Q: What does r2SCAN give for a carbon-on-arsenic substitution next to the hydrogen interstitial (C_{As}–H_{i}) in CuAu-I ordered InGaAs2 (space group P-4m2) (net charge 0 e, In/Ga ordering on alternate (001) planes, unlike the near-random real alloy)?
A: The Bader charge of one Ga atom 2.2 Å from the defect center is 0.84 e, the average net Bader charge of 2 indium atoms at a distance of 2.4 Å from the defect centre is 0.83 e, the Bader charge of one Ga atom 2.9 Å from the defect center is 0.64 e, the average net Bader charge of 2 arsenic atoms at a distance of 3.8 Å from the defect centre is -0.70 e, the average net Bader charge of 2 arsenic atoms at a distance of 3.9 Å from the defect centre is -0.69 e and the average net Bader charge of 2 arsenic atoms at a distance of 4.1 Å from the defect centre is -0.70 e.

Task: estimate the rev-vdW-DF2 result for the loss of the CH3C(O)CHC(CH2)O ligand from Ni(CH3C(O)CHC(CH2)O)* to give Ni* + CH3C(O)CHC(CH2)O* on the Si termination of NiSi2(111) (remark: the saddle has no imaginary mode on a rigid slab; the surface itself rearranges; the barrier may be too low, as DFT didn't follow the whole path; an earlier saddle may be higher).
Answer: transition-state Ni–O bond length for the bond being broken 3.01 angstrom, Bader charge on the adsorbate in the transition state (net) -2.22 e and zero-point energy correction to the forward activation energy 0.00 eV

Task: estimate the HSE06 on r²SCAN geometries result for a Ga atom (bonded to 4 O; to 5 O without the defect; 3.68 Å from the defect) at interstitial H (charge -1; as a hydroxyl; nearest metals Ga at 2.3 Å, Zn at 2.3 Å, In at 2.6 Å, Ga at 2.8 Å and Ga at 3.0 Å) in non-crystalline In–Ga–Zn oxide with [In]:[Ga]:[Zn] = 1:2:1 (remark: such values missed their lab check; a learned potential made the glass; it may ionize in a larger cell; metals trap two of the electrons, and in HSE06 such forms are almost never as stable as charge +1).
Answer: ⁷¹Ga quadrupole coupling C_Q (eQV_zz/h) 16.0 MHz

Q: What does B2GP-PLYP-D3(BJ)//ωB97X-D3(BJ) give for the gas-phase dissociative electron attachment e⁻ + SnCp → Sn + Cp⁻ (remark: not checked against measurements; an atom's spin-orbit lowering may be too small)?
A: The thermodynamic threshold energy at 0 K is 0.69 eV.

Q: What does r²SCAN + T-matrix and Boltzmann transport give for a chromium-on-gallium substitution (Cr_{Ga}) in IGZO (space group R3m) (ordered host, defect charge +1, spin moment 2 μB per defect, carrier scattering of phonons omitted, defect density 1E20/cm³, direction-averaged) (remark: this method missed its lab check on dopants that give free carriers; leaves out scattering by the defect's spin or reorientation; the real, disordered material conducts heat much less well)?
A: The lattice thermal conductivity at 300 K with defect scattering from the mass difference only is 24.6 W/m·K.

Task: estimate the PBEsol result for the (10-11) face of ruthenium metal (space group P63/mmc) (non-reconstructed, terrace with the narrow spacing between its top two layers) (remark: not checked against measurements).
Answer: E_surf 3.4 J m⁻²

Task: estimate the transition-state theory on HSE06-D3(BJ)//r²SCAN+rVV10 result for (tert-butyl)(dimethylamino)dimethylsilane adsorbed on amorphous SiO2 with 4.1 OH per nm² (1.45 nm² cell) (remark: not checked against measurements; one patch of a glass that a learned potential made; the slab has a lower form).
Answer: Arrhenius activation energy of molecular desorption at 250 °C 1.05 eV, log10 of the rate coefficient for molecular desorption in s⁻¹ at 150 °C 6.9, log10 of the rate coefficient for molecular desorption in s⁻¹ at 250 °C 9.3, log10 of the rate coefficient for molecular desorption in s⁻¹ at 350 °C 10.9 and log10 of the rate coefficient for molecular desorption in s⁻¹ at 450 °C 12.1

Q: What does dielectric-dependent range-separated hybrid r²SCAN give for Br adatom on free-standing monolayer h-BN (remark: such values missed their lab check)?
A: The ε(+/0) − Ev is 0.75 eV, the vacuum-aligned ε(+1/0) is -7.10 eV, the ε(0/-) − Ev is 3.77 eV and the vacuum-aligned ε(0/-1) is -4.08 eV.